TASK on r2SCAN geometries predicts that InGaZnO4 (space group R3m) with 6.25% Sc substitution on the Ga sublattice (7.7×10²⁰ cm⁻³) (crystalline, Ga and Zn in distinct layers, ordered neutral dopants, lattice constants fixed at pristine r2SCAN values, SOC neglected) (remark: not checked against measurements) has a conduction electron group velocity as a fraction of the undoped band's at the filling level for one electron per dopant atom, corrected for folding by the dopant superlattice of 0.98, a fraction of spectral weight remaining in the unfolded conduction band at the one-electron-per-dopant filling level of 98 %, a Sc-projected weight of the conduction band at the EF expected for one electron per dopant of 0.3 % and a contribution of the replaced host atom to the conduction band before doping, at the Fermi level for one electron per dopant of 1.1 %.
HSE06 on r2SCAN+rVV10 geometries gives Ta-substituted 2H-MoS2 (P63/mmc, 3.12% of Mo replaced, N_Ta = 5.8×10²⁰ cm⁻³) (layered bulk crystal, periodic neutral dopants, pristine r2SCAN+rVV10 cell, no SOC) (remark: not checked against measurements) a doped-to-undoped band velocity ratio at the Fermi surface, corrected for supercell band folding of 1.02, a spectral weight of the unfolded band at the Fermi surface of 83 %, a contribution of tantalum orbitals to the band on the Fermi surface (FS) of 4.4 % and a projection of the pristine host band onto the atom the dopant replaces, at the Fermi surface of 2.1 %.